DFT results

Ir4 cluster adsorbed on the clean (-111) surface of monoclinic HfO2, lowest form found, unreacted with the surface / r²SCAN+rVV10 (remark: this method missed its lab check) / energy per atom relative to the bulk metal 2.66 eV / binding energy per atom against free atoms (positive if bound) 4.92 eV
a 5-atom Ta cluster on a free monolayer of MoS2, with one top S in 16 missing, lowest form found, unreacted with the surface / r²SCAN+rVV10 (remark: this method missed its lab check; rests on an intact structure that is metastable against reacting with the surface) / energy per atom relative to the bulk metal 2.38 eV / binding energy per atom against free atoms (positive if bound) 5.93 eV
Ta_5/CH3–Si(111) (one CH3 on each top-layer Si atom), lowest form found, unreacted with the surface / r²SCAN+rVV10 (remark: this method missed its lab check; rests on an intact structure that is metastable against reacting with the surface) / energy per atom relative to the bulk metal 3.64 eV / binding energy per atom against free atoms (positive if bound) 4.67 eV / energy to split into adsorbed clusters of 3 and 2 atoms 7.32 eV
Ir_2 cluster on α-cristobalite SiO2(101) (4.9 Si-H/nm²), lowest form found, including any reaction with the surface / rev-vdW-DF2 (remark: the same calculation in r2SCAN+rVV10 missed its lab check; it reacts with the surface, and a lower structure may well be missing) / energy per atom relative to the bulk metal 2.85 eV / binding energy per atom against free atoms (positive if bound) 4.86 eV
supported Ni_6 cluster on bare TiN(111), Ti-terminated, lowest form found, unreacted with the surface / RPBE (remark: the same calculation in r2SCAN+rVV10 missed its lab check; the slab's magnetism may be an artefact) / energy per atom relative to the bulk metal -0.29 eV / binding energy per atom against free atoms (positive if bound) 4.42 eV / energy to split into adsorbed clusters of 4 and 2 atoms 0.80 eV / energy to split into adsorbed clusters of 3 and 3 atoms 0.65 eV